{"compound": "B-Nb2O5", "space_group": "C2/c", "system": "interstitial Zn", "method": "HSE06", "remark": "a lower state may be missing; this method missed its lab check on levels", "emission width at 300 K (hole capture at charge +1) [eV]": 0.62}
{"compound": "rutile SnO2", "system": "yttrium dopant on a tin site", "method": "DD-RSH-CAM", "remark": "a lower state may be missing; this method missed its lab check on levels", "emission width at 300 K (electron capture at charge 0) [eV]": 0.71}
{"compound": "α-As2Se3", "system": "interstitial tungsten", "method": "HSE06", "remark": "a lower state may be missing; this method missed its lab check on levels", "emission width at 300 K (electron capture at charge +1) [eV]": 0.22}
{"compound": "diamond (C)", "system": "substitutional gallium", "method": "HSE06", "remark": "not checked against measurements", "emission width at 300 K (electron capture at charge 0) [eV]": 0.43}
{"compound": "ordered In0.75Al0.25As", "space_group": "P-43m, #215", "system": "nickel dopant on an aluminum site, an ordered alloy", "method": "HSE06", "remark": "this method missed its lab check on levels", "emission width at 300 K (electron capture at charge 0) [eV]": 0.25}
{"compound": "ZnInGaO4", "space_group": "R3m, #160", "system": "silver dopant on a gallium site", "method": "DD-RSH-CAM", "emission width at 300 K (hole capture at charge -1) [eV]": 0.64}
{"compound": "ordered Hf0.5Zr0.5O2", "space_group": "P-1, #2", "system": "chromium dopant on a zirconium site, an ordered alloy", "method": "DD-RSH-CAM", "remark": "this method missed its lab check on levels", "emission width at 300 K (hole capture at charge -2) [eV]": 0.92}
{"compound": "α-BeO", "system": "carbon dopant on an oxygen site", "method": "HSE06", "emission width at 300 K (hole capture at charge -2) [eV]": 0.93}
{"compound": "tetragonal BaTiO3", "system": "tungsten dopant on a titanium site", "method": "HSE06", "remark": "the perfect host is probably unstable at 0 K", "emission width at 300 K (hole capture at charge +1) [eV]": 0.66}
{"compound": "3R-MoS2", "space_group": "R3m, #160", "system": "ruthenium dopant on a molybdenum site", "method": "HSE06", "emission width at 300 K (electron capture at charge +1) [eV]": 0.25}
{"compound": "3C-SiC", "space_group": "F-43m", "system": "interstitial Ti", "method": "DD-RSH-CAM", "remark": "a lower state may be missing; this method missed its lab check on levels", "emission width at 300 K (hole capture at charge +2) [eV]": 0.37}
{"compound": "wurtzite ZnO", "system": "nitrogen dopant on an oxygen site", "method": "DD-RSH-CAM", "remark": "this method missed its lab check on levels", "emission width at 300 K (hole capture at charge -1) [eV]": 0.55}
{"compound": "AlSb", "space_group": "F-43m, #216", "system": "interstitial tungsten", "method": "HSE06", "remark": "a lower state may be missing; this method missed its lab check on levels", "emission width at 300 K (electron capture at charge +1) [eV]": 0.21}
{"compound": "α-Al2O3", "space_group": "R-3c", "system": "Bi on Al's site", "method": "HSE06", "emission width at 300 K (electron capture at charge +1) [eV]": 0.81}
{"compound": "zinc-blende AlP", "system": "iron dopant on an aluminum site", "method": "DD-RSH-CAM", "remark": "this method missed its lab check on levels", "emission width at 300 K (hole capture at charge -1) [eV]": 0.27}
{"compound": "wurtzite CdS", "space_group": "P63mc", "system": "As on S's site", "method": "HSE06", "remark": "not checked against measurements", "emission width at 300 K (electron capture at charge 0) [eV]": 0.37}
{"compound": "trigonal Te", "space_group": "P3121", "system": "interstitial Ni", "method": "HSE06", "remark": "an unsure finite-size correction; a lower state may be missing; this method missed its lab check on levels", "emission width at 300 K (hole capture at charge 0) [eV]": 0.25}
{"compound": "ferroelectric orthorhombic ZrO2", "system": "copper dopant on a zirconium site", "method": "HSE06", "remark": "this method missed its lab check on levels", "emission width at 300 K (hole capture at charge -3) [eV]": 0.77}
{"compound": "ordered Ga0.125Al0.875N", "space_group": "Cm, #8", "system": "cadmium dopant on a gallium site, an ordered alloy", "method": "DD-RSH-CAM", "remark": "a lower state may be missing; this method missed its lab check on levels", "emission width at 300 K (electron capture at charge 0) [eV]": 0.55}
{"compound": "ferroelectric LiNbO3", "system": "interstitial arsenic", "method": "DD-RSH-CAM", "remark": "a lower state may be missing; the guest may have taken a host atom's site; this method missed its lab check on levels", "emission width at 300 K (hole capture at charge +2) [eV]": 0.67}
{"compound": "sinoite (Si2ON2)", "system": "potassium dopant on a silicon site", "method": "HSE06", "emission width at 300 K (hole capture at charge -3) [eV]": 0.68}
{"compound": "zinc-blende Ge0.5Si0.5", "space_group": "F-43m, #216", "system": "interstitial carbon", "method": "HSE06", "remark": "a lower state may be missing; this method missed its lab check on levels", "emission width at 300 K (electron capture at charge +1) [eV]": 0.23}
{"compound": "rutile MgF2", "space_group": "P4_2/mnm, #136", "system": "antimony dopant on a magnesium site", "method": "HSE06", "emission width at 300 K (hole capture at charge 0) [eV]": 0.85}
{"compound": "2H-MoSe2", "system": "ruthenium dopant on a molybdenum site", "method": "DD-RSH-CAM", "emission width at 300 K (electron capture at charge +1) [eV]": 0.23}
{"compound": "ScAl7N8", "space_group": "Cm", "system": "Ni on Al's site, an ordered alloy, on the 2a site with 4 N neighbours at a mean 1.91 Å", "method": "DD-RSH-CAM", "remark": "this method missed its lab check on levels", "emission width at 300 K (electron capture at charge 0) [eV]": 0.66}
{"compound": "zinc-blende ZnSe", "system": "germanium dopant on a zinc site", "method": "HSE06", "remark": "a charge may not be stable", "emission width at 300 K (hole capture at charge 0) [eV]": 0.37}
{"compound": "rutile GeO2", "space_group": "P4_2/mnm, #136", "system": "sulfur dopant on an oxygen site", "method": "DD-RSH-CAM", "remark": "a charge may not be stable", "emission width at 300 K (electron capture at charge +1) [eV]": 0.66}
{"compound": "hexagonal La2O3", "space_group": "P-3m1, #164", "system": "molybdenum dopant on a lanthanum site", "method": "HSE06", "emission width at 300 K (electron capture at charge +3) [eV]": 0.74}
{"compound": "tetragonal PbTiO3", "space_group": "P4mm, #99", "system": "fluorine dopant on an oxygen site, on the 1b site with 1 Ti neighbours at a mean 1.76 Å", "method": "DD-RSH-CAM", "remark": "this method missed its lab check on levels", "emission width at 300 K (hole capture at charge 0) [eV]": 0.76}
{"compound": "ordered InAs0.25P0.75", "space_group": "P-43m, #215", "system": "interstitial tungsten, an ordered alloy", "method": "HSE06", "remark": "a lower state may be missing; this method missed its lab check on levels", "emission width at 300 K (hole capture at charge +1) [eV]": 0.28}
{"compound": "zinc-blende InP", "system": "iridium dopant on an indium site", "method": "HSE06", "emission width at 300 K (hole capture at charge 0) [eV]": 0.28}
{"compound": "HfSiO4", "space_group": "I4_1/amd, #141", "system": "titanium dopant on a silicon site", "method": "HSE06", "remark": "this method missed its lab check on levels", "emission width at 300 K (hole capture at charge -1) [eV]": 0.80}